Simulation summary

θ-Al2Cu in I4/mcm, -0.75% uniaxial strain along [100]
functional: EAM (force field)
E_strained − E_unstrained: 0.400 meV/atom
uniaxial normal stress (compression negative): -1.163 GPa

O5PdS2 in C2/c, ε_biax = +1.2% in the (010) plane
functional: rev-vdW-DF2
E_strained − E_unstrained: 0.048 meV/atom
mean biaxial stress (tension positive): 0.225 GPa

Br5ClGeRb2 in I4mm, ε_biax = +0.8% in the (001) plane
functional: r²SCAN
E_strained − E_unstrained: 0.192 meV/atom
mean biaxial stress (tension positive): 0.151 GPa

Au2GaSn2 in Cmc2_1, +1.2% uniaxial deformation along [010]
functional: MACE-MPA-0 (machine-learned potential)
E_strained − E_unstrained: 0.401 meV/atom
uniaxial normal stress (compression negative): 0.430 GPa